antimony tritelluride in R-3m, 2D sheet, 2 layers | PBE+D3(BJ) | calculated band gap 0.40 eV [measured: bulk Sb2Te3 (tetradymite, R-3m): band gap 0.3 eV (298 K)]
CdSrGeTe$_4$(100) in P-42m, 12.6 Å film | DFT-PBE | mean distance to the nearest neighbour 2.784 Å | distance between the film's outermost nuclei 11.54 Å | shortest distance between two atoms 2.619 Å